Computed values

Formula & Space group & Method & Result \\
\hline
Y$_9$In$_3$N$_2$ (yttrium indium nitride) & P$\bar{3}$m1 & DFT (r2SCAN) & square root of the per-axis mean-square displacement (MSD) of Y at 0 K 0.041 Å; square root of the per-axis mean-square displacement (MSD) of In at 0 K 0.040 Å; square root of the per-axis mean-square displacement (MSD) of N at 0 K 0.059 Å \\
La3MgBi5 & P63/mcm & r2SCAN+rVV10 & square root of the per-axis mean-square displacement (MSD) of La at 0 K 0.040 Å; square root of the per-axis mean-square displacement (MSD) of Mg at 0 K 0.067 Å; square root of the per-axis mean-square displacement (MSD) of Bi at 0 K 0.037 Å \\
MnCr$_2$O$_8$ (manganese chromium oxide) & P$\bar{3}$ & r2SCAN+U+rVV10 & square root of the per-axis mean-square displacement (MSD) of Mn at 0 K 0.039 Å; square root of the per-axis mean-square displacement (MSD) of Cr at 0 K 0.039 Å; square root of the per-axis mean-square displacement (MSD) of O at 0 K 0.063 Å \\
Ba3OTe2 & Pnma & r2SCAN+rVV10 & square root of the per-axis mean-square displacement (MSD) of Ba at 0 K 0.041 Å; square root of the per-axis mean-square displacement (MSD) of O at 0 K 0.066 Å; square root of the per-axis mean-square displacement (MSD) of Te at 0 K 0.043 Å \\